Computed values

formula, space group, case, method, result
In3GaAl2As6, Cm, +2.4% biaxial strain in the (001) plane, SevenNet-l3i5 (machine-learned potential), "energy relative to the unstrained cell 8.393 meV/atom; mean in-plane stress, positive in tension 2.079 GPa"
tetragonal ordered Ge0.875Si0.125, #115, biaxially strained by -1.6% in the (001) plane, DFT (r2SCAN), "energy relative to the unstrained cell 5.754 meV/atom; mean in-plane stress, positive in tension -2.355 GPa"
monoclinic C6H8N2O2, #14, biaxially strained by +1% in the (010) plane, rVV10, "energy relative to the unstrained cell 0.202 meV/atom; mean in-plane stress, positive in tension 0.374 GPa"
monoclinic TaCsAs2O8, #12, biaxially strained by +1% in the (010) plane, DFT (PBEsol), "energy relative to the unstrained cell 0.139 meV/atom; mean in-plane stress, positive in tension 0.388 GPa"
ZnInGaSe3Te, P1, +2.4% uniaxial strain along [100], PET-OMAD-S (machine-learned potential), "energy relative to the unstrained cell 1.532 meV/atom; uniaxial stress, positive in tension 0.783 GPa"
NbC, P-6m2, +0.8% uniaxial strain along [0001], SevenNet-0 (machine-learned potential), "energy relative to the unstrained cell 1.097 meV/atom; uniaxial stress, positive in tension 3.699 GPa"
orthorhombic La2LiO3H, #71, "+3% shear, axes [100] and [010]", PET-OMat-S (machine-learned potential), energy relative to the unstrained cell 1.772 meV/atom; shear stress 1.543 GPa
cubic Laves phase Cr2Ti, -, +2.4% [111] uniaxial strain, PET-OMAD-S (machine-learned potential), "energy relative to the unstrained cell 3.222 meV/atom; uniaxial stress, positive in tension 3.531 GPa"